{"formula": "FeBr4", "sg": "Cmmm", "xc": "rVV10", "magnetic moment [Bohr magnetons per atom]": 0.00}
{"formula": "hexagonal Fe₆SiGe₂", "sg": "P-62m", "xc": "optB88-vdW", "magnetic moment [Bohr magnetons per atom]": 1.33}